Simulation summary

ordered Sr₀.₅Ca₀.₅GeSe₂ (P2/m, No. 10), +2.4% biaxial strain in the (001) plane by optB88-vdW -> volume per atom 27 Å³ per atom
InAu2Sb (Pm), +0.75% uniaxial strain along [010] by rev-vdW-DF2 -> volume per atom 23 Å³ per atom
Os-Ir compound OsIr₇ (Fm3̄m, No. 225) by r²SCAN+rVV10 -> volume per atom 14 Å³ per atom
rubidium sodium gold oxide (Rb₂NaAuO) (P4/mmm, No. 123) by DFT-HSE06 -> volume per atom 29 Å³ per atom
NaLuPo2 (R-3m) by DFT-r2SCAN -> volume per atom 33 Å³ per atom
indium gallium antimonide (In₂GaSb₃) (P3m1, No. 156) by MACE-MPA-0 (machine-learned potential) -> volume per atom 34 Å³ per atom
copper gallium bismuth selenide (CuGa₃Bi₂Se₂) (P4̄m2, No. 115) by DFT-HSE06 -> volume per atom 27 Å³ per atom
ordered ZnS₀.₅Te₀.₅ (R3m, No. 160) by AM05 -> volume per atom 23 Å³ per atom